- Cr2 Li3 Mo1 O6 [C2/m]: RPA@r2SCAN (remark: doubtful: the cell and its end members may not have kept one structure) enthalpy of mixing ΔH_mix from the R-3m end members LiMoO2 and LiCrO2 49.49 meV atom⁻¹